Computed values

Formula	Space group	Functional	Remark	Bulk/shear modulus ratio	Longitudinal sound velocity vL [km/s]	Transverse sound velocity [km/s]	Average elastic wave velocity vm [km/s]	TD [K]	κ_min [W m⁻¹ K⁻¹]
In2OY6	No. 225	r²SCAN	metallic, and in good metals electrons carry most of the heat	2.03	4.37	2.38	2.66	269	0.59
Ir3Mg2Ti2	No. 166	r²SCAN	metallic, and in good metals electrons carry most of the heat	2.25	4.65	2.46	2.75	320	0.81
Fe4VZr3	No. 123	r²SCAN	metallic, and in good metals electrons carry most of the heat	2.09	4.95	2.68	2.99	355	0.91
ordered ScSb0.75As0.25	No. 65	r²SCAN	metallic, and in good metals electrons carry most of the heat	1.67	5.02	2.90	3.21	331	0.72
Al4Ge2NiSc2	No. 139	r²SCAN	metallic, and in good metals electrons carry most of the heat	1.58	6.61	3.87	4.30	499	1.2
CuFeCr4S8	F-43m	r²SCAN	-	2.06	6.26	3.40	3.79	436	1.1
C14H18N12O8Zn	No. 2	r²SCAN+rVV10	-	2.35	3.67	1.91	2.14	299	0.92
As2F12MnO4S2	No. 43	r²SCAN+U	-	1.90	2.57	1.43	1.59	193	0.50
La3SnO	C2/m	r²SCAN+rVV10	metallic, and in good metals electrons carry most of the heat	2.45	3.75	1.93	2.16	209	0.45
MnNiP4	No. 10	r²SCAN	metallic, and in good metals electrons carry most of the heat	1.24	8.34	5.19	5.72	723	1.9
NbScTi2	No. 123	r²SCAN	metallic, and in good metals electrons carry most of the heat	3.05	5.07	2.42	2.73	302	0.76
RhSe3Y4	No. 65	r²SCAN	metallic, and in good metals electrons carry most of the heat	1.90	4.53	2.52	2.80	288	0.63